When Pb₆Bi₄SnTe₁₁Se₂ in P1̄, triclinic (temperature: 600, bands: hse06, doping: 19) is calculated with Boltzmann transport at a constant relaxation time (r2SCAN's bands fitted to HSE06's, with spin-orbit coupling), the Seebeck coefficient with 10¹⁹ holes per cm³ at 600 K from the bands alone is 366 μV/K, the conductivity mass with 10¹⁹ holes per cm³ at 600 K is 0.80 mₑ, the complexity factor with 10¹⁹ holes per cm³ at 600 K is 2.2, the peak power factor with holes at 600 K for 10 fs is 18.5 μW/(cm K²), the peak power factor with holes at 600 K for 10 fs along the best axis is 25.3 μW/(cm K²) and the ratio of the best axis's peak power factor with holes at 600 K to the worst axis's at that doping is 2.3.

When AgAlSi2As4 in I-4 (temperature: 600, bands: hse06, doping: 19) is calculated with Boltzmann transport at a constant relaxation time (r2SCAN's bands fitted to HSE06's, with spin-orbit coupling), the Seebeck coefficient with 10¹⁹ holes per cm³ at 600 K from the bands alone is 439 μV/K, the conductivity mass with 10¹⁹ holes per cm³ at 600 K is 0.59 mₑ, the complexity factor with 10¹⁹ holes per cm³ at 600 K is 4.1, the peak power factor with holes at 600 K for 10 fs is 58.3 μW/(cm K²), the peak power factor with holes at 600 K for 10 fs along the best axis is 59.9 μW/(cm K²) and the ratio of the best axis's peak power factor with holes at 600 K to the worst axis's at that doping is 1.1.